{"compound": "dissociation of adsorbed CH₂ into adsorbed CH and H on Rh(211)", "method": "rev-vdW-DF2", "length of the breaking C-H bond in the transition state [Å]": 1.49, "ν_imag of the transition state (magnitude, slab frozen) [cm^-1]": 701, "total net Bader charge of the adsorbed species in the TS geometry [e]": -0.29, "ZPE difference between transition state and initial state [eV]": -0.12}